Simulation summary

NbAu2 (P6/mmm), Mg_Au center, substituted fraction x = 1/18; PET-OMat-S (machine-learned potential); substitution energy: -0.13 eV
HfAuN (R-3m), Ag_Au center, substituted fraction x = 1/8; r2SCAN; substitution energy: 0.68 eV
ScAg2GaS4 (I-4), Hg_Ga center, substituted fraction x = 1/5; r2SCAN; substitution energy: 2.76 eV
ScTaCr4 (F-43m), Hf_Sc center, substituted fraction x = 1/4; PET-MAD-S 1.6 (machine-learned potential); substitution energy: -0.49 eV
Th5Pb4 (P63/mcm), Bi_Pb center (8-fold site), substituted fraction x = 1/16; PBEsol; substitution energy: -0.60 eV
Bi2OS2 (Ibam), Mg_Bi center, substituted fraction x = 1/12; HSE06 (remark: doubtful: it includes the strain energy of another functional's geometry); substitution energy: -1.01 eV
Hf3Si2 (P4/mbm), Au_Hf center (4-fold site), substituted fraction x = 1/24; TM (remark: doubtful: it includes the strain energy of another functional's geometry); substitution energy: 0.99 eV
SrCaPb2Te4 (P2/m), Sn_Pb center (site 1 of 2), substituted fraction x = 1/8; HSE06; substitution energy: 0.53 eV
Sn5Te6 (C2/m), Se_Te center (site 1 of 3), substituted fraction x = 1/18; r²SCAN+rVV10 (remark: doubtful: it includes the strain energy of another functional's geometry); substitution energy: -0.25 eV
MoRh6Sn (P4/mmm), Ge_Sn center, substituted fraction x = 1/4; r2SCAN; substitution energy: 0.24 eV
Sc10In3Te3 (P-62m), Ga_In center, substituted fraction x = 1/6; PBEsol; substitution energy: -0.43 eV
CrB-type niobium monoboride, Mg_Nb center, substituted fraction x = 1/14; MACE-MPA-0 (machine-learned potential); substitution energy: 2.37 eV
Ge2As2Te5 (P-3m1), Sn_Ge center, substituted fraction x = 1/8; r²SCAN+rVV10; substitution energy: -0.35 eV
SrGa2Al6 (P4/mmm), Ge_Al center (site 2 of 3), substituted fraction x = 1/24; MS0 (remark: doubtful: it includes the strain energy of another functional's geometry); substitution energy: 0.24 eV
MgRu2Ge2 (I4/mmm), Os substituting for Ru, 1 in 10; r2SCAN; substitution energy: 0.74 eV
strontium orthovanadate (Sr3V2O8) (R-3m), Na_Sr center (10-fold site), substituted fraction x = 1/6; r²SCAN+D3(BJ)-ATM; substitution energy: 5.68 eV
CsNa2As (Pmmn), Cd substituting for Na, 1 in 16; r2SCAN; substitution energy: 0.67 eV
1T-platinum disulfide (P-3m1), Hf_Pt center, substituted fraction x = 1/9; HSE06 (remark: doubtful: it includes the strain energy of another functional's geometry); substitution energy: -3.47 eV
Ag8As (I4/mmm), Au_Ag center (next to 10 Ag and 2 As), substituted fraction x = 1/24; PBEsol; substitution energy: -0.10 eV
beta-lead dioxide, Al_Pb center, substituted fraction x = 1/8; MS2 (remark: doubtful: it includes the strain energy of another functional's geometry); substitution energy: -3.18 eV
Sn3Ge2 (Cm), In substituting for Sn (site 6 of 6), 1 in 18; PET-MAD-S 1.6 (machine-learned potential); substitution energy: -0.17 eV
D024 TiPd3 (P63/mmc), Sb substituting for Ti (site 2 of 2), 1 in 12; PBEsol; substitution energy: 1.24 eV
La2Pd4As3P (P-4m2), Ag substituting for Pd (site 1 of 3), 1 in 16; BEEF-vdW (remark: doubtful: it includes the strain energy of another functional's geometry); substitution energy: 0.96 eV
ZrNi4Ga (F-43m), Pb substituting for Ga, 1 in 4; PBEsol; substitution energy: 1.33 eV
In3Ga5As7Sb (P1), Al_Ga center (site 2 of 5), substituted fraction x = 1/10; r²SCAN+SOC (remark: doubtful: it includes the strain energy of another functional's geometry); substitution energy: -0.33 eV
NiAs-type SnCu (P63/mmc), Pd_Sn center, substituted fraction x = 1/16; r²SCAN+D3(BJ); substitution energy: 0.46 eV
TiFePt2 (P4/mmm), Ni_Fe center, substituted fraction x = 1/8; optB88-vdW (remark: doubtful: it includes the strain energy of another functional's geometry); substitution energy: -0.16 eV
CaCu2Al2 (I4/mmm), Ga substituting for Al, 1 in 10; PBEsol; substitution energy: -0.07 eV
In3Al4P6As (Cm), Ge_Al center (site 3 of 4), substituted fraction x = 1/12; PBEsol (remark: doubtful); substitution energy: 1.72 eV
GeBi2Te4 (R-3m), Cd_Bi center, substituted fraction x = 1/8; rVV10; substitution energy: 0.33 eV
TaW3Se6Te2 (P3m1), Sb_Te center (next to 3 Ta), substituted fraction x = 1/6; HSE06+D3(BJ); substitution energy: 0.43 eV
Zr2WMoS8 (Pmm2), Se_S center (next to 2 Mo and 1 Zr), substituted fraction x = 1/16; rVV10; substitution energy: 0.43 eV